Calculated properties

We ran r²SCAN with the gap of HSE06, with independent particles on Mg2ZnAs2 (P3m1) and found that its largest principal refractive index at 1550 nm is 3.39.

When Zn8TeSe7 (F-43m) is calculated with r²SCAN with the gap of HSE06, with independent particles, the largest principal refractive index at 1550 nm is 2.53.

When AgZn2InS4 (I-4) is calculated with r²SCAN with the gap of HSE06, with independent particles, the largest principal refractive index at 1550 nm is 2.40.

We ran r²SCAN with the gap of HSE06, with independent particles on SiC4N4H10 (P21) and found that its largest principal refractive index at 1550 nm is 1.59.

When Cd2Zn2TeSe3 (C2) is calculated with r²SCAN with the gap of HSE06, with independent particles, the largest principal refractive index at 1550 nm is 2.59.

We ran r²SCAN with the gap of HSE06, with independent particles on Cd4ZnTe5 (R3m) and found that its largest principal refractive index at 1550 nm is 2.74.